According to r²SCAN, a two-dimensional (2D) nanosheet of AuAgCl4 has an EA of 5.90 eV.
At the HSE level, a (010) slab of ZnCd2S3 (Pmn2_1) (film 12.1 angstroms in thickness) shows an EA of 3.86 eV.
According to GGA-PBEsol, a (001) slab of GaAgOS (P2_1/c) (film 8.7 angstroms in thickness) has an EA of 4.46 eV.
According to r²SCAN, the (100) surface of Al3B2As5 (I-4m2) (7.4 Å film) has an EA of 4.46 eV.
At the HSE level, a (100) slab of Al2S3 (C2/m) (film 14.9 angstroms in thickness) shows an EA of 4.14 eV.
According to vdW-DF3-opt1, a two-dimensional (2D) nanosheet of ZrSHBr (R3m) (2-layer slab) (remark: doubtful) has an EA of 6.25 eV.
According to HSE, a (001) slab of SnGe2 (I4_1/amd) (H-passivated thin film, t = 9.0 Å) has an EA of 3.81 eV.
At the HSE level, a (100) slab of SnCdNa2S4 (I-4) (film 16.1 angstroms in thickness) shows an EA of 3.74 eV.
At the HLE17 level, the (110) surface of KTaO3 (C2/c) (7.8 Å film) shows an EA of 3.04 eV.
According to rev-vdW-DF2, a sheet of W3MoS7Se (Pm) (1 layer) (remark: doubtful) has an EA of 4.03 eV.
According to rev-vdW-DF2, a two-dimensional (2D) nanosheet of PbAgI3 (Cmc2_1) (1 ML) has an EA of 3.98 eV.
At the N12-SX level, the (0001) surface of Sr3CoC3N3 (P63/m) (10.7 Å film) shows an EA of 1.44 eV.
According to r²SCAN, a sheet of SnGeSb4Te8 (C2/m) (1 layer) has an EA of 4.16 eV.
At the HSE06+D3 level, a two-dimensional (2D) nanosheet of SbS2 (C2/m) (2-layer slab) shows an EA of 3.24 eV.
According to r2SCAN+rVV10, a two-dimensional (2D) nanosheet of V2BaF12 (P1) (2-layer slab) has an EA of 6.90 eV.
At the r²SCAN level, a (100) slab of HgFr2F2Cl2 (I4/mmm) (film 9.9 angstroms in thickness) shows an EA of 2.84 eV.